Computed values

According to r²SCAN, the (11-20) surface of GaAlNAs in P3m1 (7.2 Å film) (remark: doubtful: it includes the strain energy of another functional's geometry) has a surface energy σ of 0.21 J/m^2.
At the PBE level, N substituting for O (5-fold site) in CaMnO3 in Pnma (8.33% N) (remark: not the ground state) shows a lattice parameter a of 5.390 angstrom, a unit cell dimension b of 7.479 angstrom, a lattice constant c of 5.326 angstrom, an average bond length at the dopant site (2 nearest neighbors) of 1.824 angstrom and a relative change in volume per atom of 1.007 %.
According to PBE, MgCd5Te5Se in Cm has an average electron effective mass of 0.08 m_e.
At the PW91 level, the (11-20) surface of InGaNSb in R3m (7.8 Å film) shows an IP of 4.40 eV.
According to vdW-DF-C09, a sheet of WMoO6 in Pm (1 layer) has an E_f of -2.10 eV/atom.
At the PBEsol level, a neutral Nb vacancy (site 1 of 2) in TaNb4N5 in P-6m2 (periodic cell with 40 atoms) shows a mean density of states in a window of roughly ±0.4 eV centred on E_F of 0.235 states/eV per atom.
At the PBE+D3(BJ) level, the (11-20) In2CTe surface in R3m (4.0 Å thick film) shows an IP of 5.01 eV.
At the PBEsol level, ZnCd7S2Se2Te4 in Pm shows an E_f of -0.46 eV/atom.
At the optB86b-vdW level, the (11-20) Sn2GeSeTe2 surface in P3m1 (6.4 Å thick film) (remark: doubtful: it includes the strain energy of another functional's geometry) shows a surface energy σ of 0.51 J/m^2.
According to r2SCAN+SOC, F substituting for N (next to 2 Hf and 4 Ti) in Hf3TiC2N2 in P4mm (substituted fraction x = 1/8) (remark: doubtful: it includes the strain energy of another functional's geometry) has a substitution energy of -0.89 eV.
At the HSE06@PBE level, Al7Ga2P3As6 in Cm shows a calculated electronic band gap of 2.07 eV.
According to PBE, chalcopyrite ZnGeAs2 in I-42d has a lattice parameter a of 5.756 angstrom and a lattice constant c of 11.37 angstrom. As measured, it has a = 5.672, c = 11.153 Å (chalcopyrite, 298 K).
According to r2SCAN+SOC, the (0001) surface of SnAl2 in P6222 (13.0 Å film) (remark: doubtful: it includes the strain energy of another functional's geometry) has a surface energy σ of 0.42 J/m^2.
According to HSE06, the (11-20) Mg4SiGe surface in R-3m (9.0 Å thick film) has a CBM depth below vacuum of 3.09 eV.
According to PBEsol, a sheet of Al5GaTe3Se3 has an E_f of -0.46 eV/atom.
According to PBEsol, a neutral Th vacancy in ThRhAl in P31m (27-atom cell) has a mean density of states in a window of roughly ±0.4 eV centred on E_F of 0.718 states/eV per atom.
According to r²SCAN, S substituting for P in zinc-blende AlP in F-43m (1 in 16) (remark: doubtful) has a M_tot per cell of 0.006 μ_B and a maximum local spin moment of 0.000 μ_B.
At the RPBE level, HfO2 in P42/nmc (remark: doubtful: it includes the strain energy of another functional's geometry) shows an E_f of -3.30 eV/atom. In the lab, HfO2 (phase not stated) shows a formation enthalpy of -3.94 eV/atom (298 K).
At the PBEsol level, a (110) film of AgSc (about 7 Å thick) shows a WF of 3.59 eV.
According to PBEsol, the (110) surface of MoNiSi in F-43m (9.8 Å film) has a mean density of states in a window of roughly ±0.2 eV centred on E_F of 1.184 states/eV per atom, a DOS spin polarization near E_F of 32.57 % and a maximum local spin moment of 0.672 μ_B.
At the MACE-MPA-0 (machine-learned potential) level, HfSnGe2O8 in C222 shows a V/N of 12.6 Å3/atom.
According to MEAM (force field), MnFe2Ni3 in P2/m has a shear modulus (VRH average) of 38.63 GPa, a VRH-averaged elastic modulus E of 107.8 GPa, an isotropic Poisson ratio (VRH) of 0.395, a speed of sound (longitudinal, polycrystalline) of 5.218 km/s, an isotropic aggregate V_S of 2.171 km/s and a Debye temperature from elastic constants of 323.3 K.
According to LDA, the (11-20) TiClF surface in P6_3/mmc (8.1 Å thick film) has a CBM depth below vacuum of 4.27 eV.
At the rev-vdW-DF2 level, a (100) surface slab of GaSb (roughly 11 Å in thickness, outermost Sb sites occupied by As) shows a mean distance to the closest neighbouring atom of 2.781 angstrom, a thickness t measured between outermost atomic centres of 8.965 angstrom and a first-neighbor distance from a substitutional site to the film's host atoms of 2.711 angstrom.